Computed values

- amorphous InGaZnO4 of low density (4.75 g/cm³), O atom (bonded to 1 Ga and 2 Zn at 1.80 to 1.89 Å), defect-free, quenched sample 8: DFT-r2SCAN (remark: such values missed their lab check; a learned potential made the glass) ¹⁷O QCC (C_Q) 3.64 MHz, EFG tensor asymmetry 0.26